According to r2SCAN, ZnIn2 (Cmmm) (using the MgIn2 cell parameters) has a nearest-neighbor distance averaged over all atoms of 3.011 angstrom and an avg. NN distance at the Zn site (12 neighbors) of 3.201 angstrom. According to PET-OMat-S (machine-learned potential), V2Sn (I4/mmm) (biaxially strained by +2% in the (100) plane) (remark: without LO-TO splitting) has a top zone-centre optical mode of 277 cm-1. According to r2SCAN, Ru2PtNi (Cmmm) has a distance from platinum to the furthest atom in its first coordination sphere of 2.673 angstrom. According to PBEsol, Pb2Zn2S3Te (P3m1) (remark: doubtful: the gap is so narrow that the bands may be inverted) has a m_e* of 0.43 mₑ. At the HSE06 level, dibarium nitride (P4/nmm) (using the Ba2O cell parameters) (remark: without LO-TO splitting) shows a top zone-centre optical mode of 519 cm-1. According to rVV10, ordered WSe1.5Te0.5 (P3m1) has a lowest Γ-point phonon frequency excluding acoustic modes (imaginary reported as negative) of 20.88 cm-1. According to PBEsol, Ba2ZrS2Te2 (I4/mmm) has an elastic constant C44 of 12.17 GPa, a polycrystalline Poisson's ratio ν (Hill average) of 0.292, a longitudinal wave velocity of the polycrystalline aggregate of 3.933 km s⁻¹, a polycrystalline shear wave velocity of 2.132 km s⁻¹ and a Θ_D (elastic) of 226.7 K. At the PBEsol level, Ba2Mg2As2O (I4/mmm) (remark: doubtful: the gap is so narrow that the bands may be inverted) shows a directionally averaged hole effective mass (harmonic mean) of 0.365 mₑ. According to PBEsol, Y4ZnGa3 (P4/mmm) has a lowest Γ-point phonon frequency excluding acoustic modes (imaginary reported as negative) of 59.47 cm-1, a phonon contribution to the basal-plane electrical resistivity at 300 K of 29.77 micro-ohm cm, a ρ_c (phonon-limited, 300 K) of 29.79 micro-ohm cm, an electron-phonon coupling constant λ of 0.268 and a mean free path of electrons at 300 K of 7.878 nm. According to r2SCAN+D3(BJ), AgCuZn4 (P4/mmm) has a calculated bandgap of 0.00 eV. According to HISS+SOC, MgCu2SiS3Se (Cm) has an average volume per atom of 19.5 A^3/atom. At the rSCAN level, magnesium boron nitride (P4/mmm) (+1.2% uniaxial deformation along [110]) shows a calculated direct gap E_g,dir of 0.796 eV.